Within r2SCAN+rVV10 with HSE06 band edges, I-42m Cu2WS4(001) on P63mc ZnO(11-20) is found to have a hole barrier from the film into the substrate of -0.190 eV and an electron barrier from the substrate into the film of -0.410 eV.
P41212 TeO2(100) on R-3m RbHoO2(10-14), fit 2 was studied in r2SCAN+rVV10 with HSE06 band edges (remark: 4f levels left out), where its hole barrier from the film into the substrate equals -0.529 eV and its electron barrier from the substrate into the film equals -1.47 eV.